{"compound": "Si2GeN4", "space_group": "P21/m", "system": "+2.4% biaxial strain in the (100) plane, other dimensions held", "method": "PBEsol", "mean distance to the closest neighbouring atom [angstrom]": 1.773, "minimum first-shell distance around Si [angstrom]": 1.748, "longest Si bond length in the first coordination shell [angstrom]": 1.788}
{"compound": "orthorhombic BaPbHf2O6", "space_group": "Amm2, #38", "method": "PBEsol", "density [g/cm³]": 9.357, "mean distance to the closest neighbouring atom [angstrom]": 2.160, "unit cell dimension a [angstrom]": 8.254, "b-axis lattice constant [angstrom]": 5.830, "lattice constant c [angstrom]": 5.883, "average nearest-neighbor distance at the 6-coordinate Hf site [angstrom]": 2.072}
{"compound": "rhombohedral ZnMnSe2", "space_group": "R3m, #160", "system": "at the lattice parameters of CdMnSe2", "method": "PBE", "highest spin moment of any atom [μ_B]": 4.272}
{"compound": "triclinic vanadyl arsenate (VAsO5)", "space_group": "P-1, #2", "system": "under biaxial strain of +3% in the (001) plane", "method": "GLLB-SC", "remark": "doubtful", "hole conductivity effective mass (directional harmonic mean) [m_e]": 8.414}
{"compound": "cubic titanium orthosilicate (TiSiO4)", "space_group": "F-43m, #216", "system": "at the lattice parameters of ZrSiO4", "method": "PBEsol", "mean distance to the closest neighbouring atom [angstrom]": 1.724, "average nearest-neighbor distance at the 4-coordinate Ti site [angstrom]": 1.881}
{"compound": "hexagonal In3GaN4", "space_group": "P6_3mc, #186", "method": "GFN1-xTB (tight binding)", "relative energy vs. the Pm polymorph [meV/atom]": -13.64}
{"compound": "In3GaSe3S", "space_group": "P3m1", "system": "+1.2% biaxial strain in the (0001) plane", "method": "PET-OMat-S+D3(BJ) (machine-learned potential)", "energy difference ΔE with respect to the unstrained lattice [meV/atom]": 2.163, "half-trace of the in-plane stress tensor (compression negative) [GPa]": 0.985}
{"compound": "rhombohedral Al2NP", "space_group": "R3m, #160", "system": "under biaxial strain of -0.75% in the (0001) plane", "method": "CHGNet 0.3.0 (machine-learned potential)", "remark": "doubtful: it relaxed to a cell whose proportions differ from the given one's by over 8%", "lowest zone-center optical phonon frequency (negative if imaginary) [1/cm]": 121.5}